Simulation summary

Q: What does DFT (PBEsol) give for silver hopping between interstitial positions in polar orthorhombic hafnia (Pca2<sub>1</sub>, no. 29) (path: the lowest for long-range travel along one line, charge 0) (remark: a rival form or path lies close; not checked against measurements)?
A: The migration volume (positive if pressure raises the barrier) is 2.4 Å^3.

Q: What does HSE06 hybrid DFT give for Y-doped polar orthorhombic (Pca2_1) HfO<sub>2</sub> with Y on 6.25% of cation sites, compensating vacancies on 1.56% and uncompensated vacancies on 3.12% of the O sites (relaxed lattice parameters and positions (zero stress), one Hf<sub>30</sub>Y<sub>2</sub>O<sub>61</sub> SQS, no configurational averaging) (remark: not checked against measurements; an electronic state is unsure)?
A: The ⟨ε^S⟩, static relative permittivity is 20.8, the orientationally averaged ε<sub>∞</sub> is 4.70, the clamped static relative permittivity along a (long axis) is 18.5, the ε<sub>22</sub>^S (static) is 22.0 and the static dielectric constant along the polar c axis at fixed strain is 21.8.

Q: What does harmonic transition-state theory on r²SCAN+rVV10//rev-vdW-DF2 give for the reaction Ta((CH3)3CN)(N(CH3)2)2N* → Ta((CH3)3CN)(N(CH3)2)N* + N(CH3)2* on N-terminated ε-TaN(10-11) (remark: the same calculation in rev-vdW-DF2 missed its lab check on barriers)?
A: The log10(k<sub>f</sub>/s⁻¹) at 200 °C is 7.6, the log10(k<sub>f</sub>/s⁻¹) at 300 °C is 8.2, the log10(k<sub>f</sub>/s⁻¹) at 400 °C is 8.6 and the log10 of the backward rate constant in site⁻¹ s⁻¹ at 300 °C and unit coverages is -0.5.

Q: What does PBE0-D3(BJ)//ωB97X-D3(BJ) give for gaseous V(O)H3 (name: trihydridooxovanadium) (remark: not checked against measurements)?
A: The vertical ionisation energy (VIE) is 11.78 eV, the vertical first electron affinity is 1.80 eV, the EA_adiab is 2.38 eV and the vertical photodetachment energy of the anion is 2.69 eV.

Task: estimate the r²SCAN with HSE06 band edges result for Na<sub>i</sub> in zinc-blende aluminum arsenide (F-43m, no. 216) (dopant-favourable growth limit, μ_Na − μ_Na(elemental) = -0.49 eV) (remark: a lower state may be missing; not checked against measurements).
Answer: energy of formation for net charge +1 with the electron chemical potential at the VBM 0.21 eV and defect formation energy E^f for a mid-gap Fermi level 1.25 eV

Q: What does CCSD(T) with measured sublimation enthalpies and rev-vdW-DF2's formation energy of the solid give for the reaction Ru(acac)2(CO)2(g) + 3/2 SiH3Cl(g) → RuSi(s) + 4/5 CH2CCCCH2(g) + 1/2 SiHCl3(g) + 2 CH3CHO(g) + 4 CO(g) + 17/5 H2(g) (acac: acetylacetonate)?
A: The ΔH<sub>rxn</sub>(298 K) is 5.38 eV.

Q: What does PBE0-D3(BJ) give for the gas-phase reaction Al(CH2CHCH2)(CH3)2 → AlH(CH3)2 + CH2CCH2 (remark: the same calculation in ωB97M-V missed its lab check)?
A: The molar reaction enthalpy at 298 K is 186.3 kJ mol⁻¹ and the ΔrS at 298 K, 1 bar is 163 J/(mol K).

Q: What does r²SCAN on HSE06 geometries give for the Al<sub>Ga</sub>–F<sub>i</sub> pair in IGZO (InGaZnO<sub>4</sub>) (P2/m, no. 10) (Ga and Zn ordered in rows, charge +2, spin 3/2, about C1 symmetry, nucleus: Zn with 4 O at 1.94 to 2.00 Å, 4.23 Å from the atom with the most spin) (remark: the isotropic part lacks core polarization)?
A: The isotropic hyperfine coupling constant of ⁶⁷Zn is -7.34 MHz and the b(⁶⁷Zn) (hyperfine convention A∥ = a + 2b) is 0.71 MHz.

Q: What does HSE06 on r²SCAN geometries give for glide on (111) with slip vector 1/2[1-10] in silicon carbide (SiC) (F-43m, no. 216) (glide-type plane, not shuffle) (remark: not checked against measurements; the cell has little or no gap)?
A: The γ<sub>usf</sub>, relaxed parallel as well as perpendicular to the slip plane is 3144 mJ/m².

Task: estimate the BEEF-vdW on rescaled rev-vdW-DF2 geometries result for Al-terminated RuAl(100) with one Ru atom 1.3 Å below the surface replaced by Si (remark: the same calculation in rev-vdW-DF2 missed its lab check on pure metals).
Answer: substitution energy of Si for Ru relative to bulk Si and bulk Ru 1.52 eV and energy of segregation from the corresponding site 4.3 Å deep to this site (negative if favorable) 0.77 eV

Task: estimate the a mean-field microkinetic model on r²SCAN+rVV10//rev-vdW-DF2 (worse than guessing on published processes) result for [RuCl2(CO)3]2 + CH3CH2I + H2 thermal ALD of Ru on an Ru(0001) substrate, reactants dosed in the order listed (doses: 10 Pa for 2 s then 100 Pa for 10 s then 100 Pa for 10 s, with 5 s purges) (remark: this model missed its lab check; the model has no sink for the precursor's carbon, so any that stays limits growth).
Answer: minimum temperature of the ALD window, scanned from 50 to 400 °C 175 °C

Task: estimate the r²SCAN + T-matrix and Boltzmann transport result for Hf<sub>C</sub> in diamond (carbon) (neutral point defects, number density 1·10²⁰ cm⁻³) (remark: this method missed its lab check).
Answer: average phonon-defect scattering rate at 4 THz 48 ns⁻¹, average phonon-defect scattering rate at 6 THz 820 ns⁻¹, average phonon-defect scattering rate at 8 THz 87 ns⁻¹, average phonon-defect scattering rate at 12 THz 78 ns⁻¹, average phonon-defect scattering rate at 16 THz 160 ns⁻¹ and average phonon-defect scattering rate at 24 THz 150 ns⁻¹

Q: What does RPBE//rev-vdW-DF2 give for HCO(ads) → CH(ads) + O(ads) on the Mo(111) surface (remark: not checked against measurements)?
A: The reaction energy relative to isolated adsorbed species, without coadsorbate interactions is -1.19 eV.

Task: estimate the rev-vdW-DF2//r²SCAN+rVV10 result for MoCl5 adsorbed on a full inhibitor layer of trimethoxy(propyl)silane (bound by Si(nPr)(OMe)3 → SiC5H13O2* + CH2O* + ½ H2; 2.0 per nm²), less one molecule per cell, on clean (110) surface of tungsten (A = 1.48 nm² per cell) (remark: not checked against measurements; its electronic state is in doubt; the reference layer relaxed to a lower form).
Answer: molecular E<sub>ads</sub>, negative for exothermic adsorption -6.25 eV

Q: What does PBE0-D3(BJ)//ωB97X-D3(BJ) give for SiCl<sub>2</sub>⁻ formation through loss of neutral PH<sub>3</sub> in DEA to gaseous SiCl<sub>2</sub>(PH<sub>3</sub>) (remark: not checked against measurements)?
A: The thermochemical onset at 0 K is -0.83 eV.

Q: What does r²SCAN+rVV10 give for tetragonal (P42/nmc) ZrO<sub>2</sub> doped with 12.5 at.% Ti (cation basis) (on a (001) polar-phase template at +2% epitaxial strain, in its own energetically favored orientation, one Zr<sub>28</sub>Ti<sub>4</sub>O<sub>64</sub> quasirandom configuration) (remark: not checked against measurements; the tetragonal cell is distorted, and is tetragonal only on average)?
A: The shortest lattice parameter of the pseudocubic cell is 5.026 Å, the intermediate pseudocubic lattice constant is 5.117 Å and the maximum pseudocubic lattice parameter is 5.365 Å.

Task: estimate the r²SCAN+rVV10 with PBEsol's Born charges and ε∞ result for an anatase cell of 12 TiO<sub>2</sub> units in which gadolinium replaces 2 of the titanium atoms and 1 oxygen atom is missing (most stable configuration found, cell and ions fully relaxed, P1 symmetry, ideal anatase axes (a ≤ b), single-domain response at fixed strain, T = 0 K) (remark: this method missed its lab check; the anatase cell is partly reconstructed).
Answer: b-axis relative permittivity between −1 and +1 MV/cm 31.6, electric-field-induced polarisation at 1 MV/cm along the stiffer of +b and −b 2.66 μC cm⁻², energy stored per unit volume in a 1 MV/cm field along the stiffer of the ±b directions 1.32 J/cm³, change in polarization on applying 1 MV/cm along the softer of the ±b directions 2.76 μC cm⁻² and ESD at 1 MV/cm along b (softer bias polarity) 1.38 J/cm³

Q: What does ωB97M-V//ωB97X-D3(BJ) give for the gas-phase ion-pair formation e⁻ + AuMe(PH3) → AuMe⁻ + PH3⁺ + e⁻ (remark: not checked against measurements)?
A: The thermochemical onset at 0 K is 10.73 eV.

Task: estimate the LAK + Boltzmann transport with a constant relaxation time result for Lu2CoGa8 (P4/mmm) (r2SCAN structure) (remark: the same calculation in r2SCAN missed its lab check on Hall coefficients for a constant mean free path; so anisotropic that a polycrystal's value can lie far from the mean).
Answer: ordinary Hall coefficient for B ∥ a and ω<sub>cτ</sub> ≪ 1 at 295 K (R<sub>H</sub> < 0 for electrons) -0.875 ×10⁻¹⁰ m³/C, low-field ordinary Hall coeff. (295 K, B ∥ c, n-type negative) -3.59 ×10⁻¹⁰ m³/C and orientationally averaged weak-field ordinary Hall coefficient at 295 K -1.78 ×10⁻¹⁰ m³/C

Task: estimate the HSE06 hybrid DFT result for F on O's site next to N on O's site in monoclinic ZrO2 (P21/c) (in its lowest form at each charge) (remark: the pair may not be bound; the supercell may bias an open shell's anisotropy; not checked against measurements).
Answer: lowest principal value of the defect elastic dipole, q = +3, Fermi energy at the valence-band maximum (expansion positive) -0.5 eV, intermediate principal double-force moment of the defect (elastic dipole, positive = expansive), charge +3, Fermi level at the top of the valence band 8.1 eV and maximum eigenvalue of the elastic dipole tensor P<sub>ij</sub> for q = +3 and E<sub>F</sub> = E<sub>VBM</sub> (positive = expansive) 12.8 eV

Q: What does transition-state theory on rev-vdW-DF2//r²SCAN+rVV10 give for the reaction OH* + BuSH → SBu* + H2O (BuSH = butanethiol) on OH/NH-covered β-Si<sub>3</sub>N<sub>4</sub>(0001), with 6.0 OH nm⁻² and 6.0 NH nm⁻² (1.50 nm² slab cell, gas phase at 10 Pa) (remark: this method missed its lab check on sticking probabilities; the slab has a lower form)?
A: The log10 of the net turnover frequency in s⁻¹ at 150 °C, neglecting competing reactions is -23.3, the log10 of the net turnover frequency in s⁻¹ at 250 °C, neglecting competing reactions is -19.2, the log10 of the net turnover frequency in s⁻¹ at 350 °C, neglecting competing reactions is -16.4 and the log10 of the net turnover frequency in s⁻¹ at 450 °C, neglecting competing reactions is -14.3.

Q: What does ωB97M-V//ωB97X-D3(BJ) give for the gas-phase dissociation CH3CCl3⁺ (in loosely held pieces) → CCl3 + CH3⁺ (parent molecule: 1,1,1-trichloroethane) (remark: not checked against measurements)?
A: The dissociation energy D_0 is 2.85 eV.

Q: What does LC-ωPBE-D3(BJ)/SMD//B3LYP-D4 give for the aqueous-phase peracetic acid oxidation of the Si-Ge bond in a SiH<sub>2</sub>(OH)-Ge(SiH<sub>3</sub>)<sub>3</sub> cluster representing SiGe (reactants plus 3 explicit H2O, etchant conc. 1 M, multistep oxidative route) (remark: this method missed its lab check)?
A: The Gibbs energy change ΔG for forming the prereaction complex from the separated reactants at 25 °C is 15.1 kJ mol⁻¹, the free energy ΔG of the reaction intermediate referenced to infinitely separated reactants (adduct, 25 °C) is 76.5 kJ mol⁻¹, the ΔG(isolated reactants → TS2) at 25 °C (Ge-O forms while Si-Ge and O-O break in TS2) is 91.8 kJ mol⁻¹ and the product-complex free energy at 25 °C, referenced to the free reactants is -414.7 kJ mol⁻¹.

Task: estimate the ωB97M-V//ωB97X-D3(BJ) result for the gas-phase dissociation Htfac → CF3C(OH)CHCO + CH3 (parent molecule: trifluoroacetylacetone (enol)) (remark: not checked against measurements).
Answer: bond dissociation energy at 0 K 3.88 eV